First-principles data

r2SCAN gives ZnIn in P63/mmc (remark: metallic, and in good metals electrons carry most of the heat) a bulk-to-shear modulus ratio of 2.72, a longitudinal sound velocity of 3.40 km/s, a transverse wave speed cT of 1.69 km/s, an average acoustic velocity of 1.90 km/s, a ΘD of 205 K and a minimal lattice thermal conductivity (k_min) of 0.49 W/(m K).